Relaxed structures from a DFT study of Zr on La's site next to interstitial O in La2O3 (P-3m1)

They can include metastable forms, forms that only their symmetry keeps from distorting, and reference structures, such as a clean host or a free molecule. Many lattices were held, and may come from another functional. Learned potentials proposed many of the starting structures, and made any amorphous part.

A supercell with the defect (47 La, 73 O and 1 Zr atoms, charge +2, net moment 1 μB), relaxed in HSE06:
121
Lattice="0 13.6321 0 11.8057 -6.816 0 0 -6.816 -12.254" pbc="T T T"
O 3.982 -6.864 -12.218
O 7.895 -6.909 -12.242
O 5.934 -3.437 -12.249
O 3.967 0.007 -12.237
O 1.999 3.435 -12.225
O 7.694 -0.106 -12.089
La 3.963 -4.588 -10.753
La 1.938 -1.139 -10.764
La 9.745 -1.063 -10.778
La 0.018 2.381 -10.763
La 5.978 -7.965 -10.728
La 9.83 -7.818 -10.665
La 0.023 -4.567 -10.718
La 7.847 -4.499 -10.727
La 5.872 -1.17 -10.715
La 3.907 2.213 -10.731
La 2.117 5.62 -10.728
La 7.725 2.173 -10.603
O 1.941 -5.716 -10.18
O 0.015 4.678 -10.183
O 7.945 -9.145 -10.065
O 11.756 -9.102 -10.111
O 5.926 -5.694 -10.087
O 9.86 -5.578 -10.104
O 3.871 -2.33 -10.124
O 1.918 1.143 -10.128
O 4.022 4.494 -10.089
O 7.862 -2.28 -10.037
O 5.814 1.08 -9.975
O 9.821 1.188 -10.024
O 1.951 -1.13 -8.364
O 5.957 -7.962 -8.29
O 9.834 -7.877 -8.274
O 3.932 -4.581 -8.332
O 0.035 -4.546 -8.329
O 7.868 -4.544 -8.283
O 9.826 -1.118 -8.291
O 3.899 2.256 -8.291
O 0.011 2.376 -8.339
O 2.049 5.673 -8.325
O 5.859 -1.186 -8.241
O 7.816 2.224 -8.191
La 9.869 -5.606 -7.658
La 0.009 -2.269 -7.666
La 3.871 -2.305 -7.662
La 1.934 1.132 -7.668
La 0.025 4.64 -7.704
La 1.966 7.951 -7.653
La 5.905 -5.683 -7.64
La 7.857 -2.265 -7.634
La 5.825 1.088 -7.572
La 9.868 1.146 -7.626
La 3.997 4.502 -7.63
La 7.898 4.515 -7.643
O 1.94 -3.354 -6.177
O 0.059 0.061 -6.179
O 9.882 3.444 -6.166
O 0.064 6.85 -6.219
O 5.888 -3.475 -6.069
O 9.841 -3.441 -6.076
O 3.866 -0.003 -6.108
O 1.985 3.413 -6.094
O 5.85 3.405 -6.111
O 3.995 6.832 -6.07
O 7.911 -6.783 -6.043
O 7.857 -0.097 -6.038
La 9.814 -7.984 -4.703
La 0.044 2.35 -4.708
La 2.039 5.729 -4.65
La 7.925 -4.6 -4.627
La 4.01 -4.539 -4.573
La 5.897 -1.173 -4.608
La 9.801 -1.16 -4.609
La 1.958 -1.095 -4.595
La 7.854 2.228 -4.6
La 3.923 2.284 -4.589
La 5.923 5.682 -4.593
La 0.024 9.118 -4.604
O 9.965 -5.735 -3.955
O 5.886 1.11 -3.952
O 9.863 1.125 -3.978
O 7.893 4.5 -3.971
O 0.054 4.611 -3.999
O 1.99 8.009 -3.962
O 7.842 -2.353 -3.903
O 3.898 -2.257 -3.922
O 1.928 1.181 -3.898
O 3.958 4.543 -3.936
O 11.777 4.579 -3.934
O 5.982 7.971 -3.871
O 11.613 -4.526 -2.231
O 5.913 -1.165 -2.165
O 9.817 -1.165 -2.2
O 7.871 2.236 -2.17
O 5.922 5.663 -2.174
O 2.049 5.751 -2.215
O 9.767 5.856 -2.233
O 0.001 9.132 -2.156
O 8.214 -4.754 -2.13
O 1.928 -1.094 -2.098
O 3.92 2.264 -2.135
O 3.993 9.096 -2.131
Zr 10.032 -5.775 -1.877
La 0.113 4.659 -1.622
La 3.907 -2.258 -1.516
La 7.821 -2.278 -1.541
La 5.89 1.122 -1.52
La 9.86 1.112 -1.542
La 1.901 1.202 -1.528
La 7.865 4.521 -1.523
La 3.961 4.555 -1.52
La 11.741 4.595 -1.535
La 5.983 7.921 -1.47
La 2.001 8.004 -1.533
O 11.408 -6.573 -0.359
O 9.521 -4.281 -0.158
O 11.786 -0.028 -0.082
O 1.859 3.412 -0.118
O 9.815 3.543 -0.069
O 6.067 -3.498 -0.03
O 10.068 -3.072 -0.038
